Compound, Space group, Theory, Lowest zone-center optical phonon frequency (negative if imaginary) [cm-1]
lead zirconate titanate 50/50, Pmm2, PBEsol, 16.12